DFT results

Au2SiTe3 (Cc) by r2SCAN+rVV10 shifted to the HSE06 gap => calculated onset above band gap 0.01 eV, onset of direct absorption at 10 per μm 1.78 eV, direct absorption at 589 nm 23 per μm, efficiency of an ideal solar cell 0.5 μm thick by direct absorption 32.1 %
K2TlCrBr6 (P21/c) by r2SCAN+U+rVV10 shifted to the HSE06 gap => calculated onset above band gap 0.03 eV, onset of direct absorption at 10 per μm 2.67 eV, direct absorption at 589 nm 0.00 per μm, efficiency of an ideal solar cell 0.5 μm thick by direct absorption 9.3 %
BaCaCo2Fe2O7 (P1) by r2SCAN+U shifted to the HSE06 gap => calculated onset above band gap 0.59 eV, onset of direct absorption at 10 per μm 4.00 eV, direct absorption at 589 nm 0.00 per μm, efficiency of an ideal solar cell 0.5 μm thick by direct absorption 7.3 %
CmSF (P4/nmm) by r2SCAN shifted to the HSE06 gap => calculated onset above band gap 0.74 eV, onset of direct absorption at 10 per μm 3.59 eV, direct absorption at 589 nm 0.00 per μm, efficiency of an ideal solar cell 0.5 μm thick by direct absorption 6.1 %
RbTlCuCl5 (C2/c) by r2SCAN+rVV10 shifted to the HSE06 gap => calculated onset above band gap 0.07 eV, onset of direct absorption at 10 per μm 1.10 eV, direct absorption at 589 nm 33 per μm, efficiency of an ideal solar cell 0.5 μm thick by direct absorption 24.7 %
K3AcPu2O9 (P3m1) by r2SCAN shifted to the HSE06 gap => calculated onset above band gap 0.45 eV, onset of direct absorption at 10 per μm 2.94 eV, direct absorption at 589 nm 0.00 per μm, efficiency of an ideal solar cell 0.5 μm thick by direct absorption 4.4 %
Ca2ZrMoO6 (P21/c) by r2SCAN+U shifted to the HSE06 gap => calculated onset above band gap 0.24 eV, onset of direct absorption at 10 per μm 2.94 eV, direct absorption at 589 nm 4.3 per μm, efficiency of an ideal solar cell 0.5 μm thick by direct absorption 14.2 %
Zn3AsAt3 (Pm) by r2SCAN+rVV10 shifted to the HSE06 gap => calculated onset above band gap 0.06 eV, onset of direct absorption at 10 per μm 3.06 eV, direct absorption at 589 nm 2.4 per μm, efficiency of an ideal solar cell 0.5 μm thick by direct absorption 23.2 %
Hg2OsCl8 (C2/m) by r2SCAN+rVV10 shifted to the HSE06 gap => calculated onset above band gap 0.06 eV, onset of direct absorption at 10 per μm 2.50 eV, direct absorption at 589 nm 0.00 per μm, efficiency of an ideal solar cell 0.5 μm thick by direct absorption 11.6 %
Zn3SbI3 (Pm) by r2SCAN+rVV10 shifted to the HSE06 gap => calculated onset above band gap 0.64 eV, onset of direct absorption at 10 per μm 3.08 eV, direct absorption at 589 nm 0.41 per μm, efficiency of an ideal solar cell 0.5 μm thick by direct absorption 14.4 %
K3PuV2O8 (P-3m1) by r2SCAN shifted to the HSE06 gap => calculated onset above band gap 0.09 eV, onset of direct absorption at 10 per μm 2.44 eV, direct absorption at 589 nm 0.00 per μm, efficiency of an ideal solar cell 0.5 μm thick by direct absorption 15.7 %
BaYOsO6 (P312) by r2SCAN shifted to the HSE06 gap => calculated onset above band gap 0.16 eV, onset of direct absorption at 10 per μm 1.46 eV, direct absorption at 589 nm 0.00 per μm, efficiency of an ideal solar cell 0.5 μm thick by direct absorption 15.4 %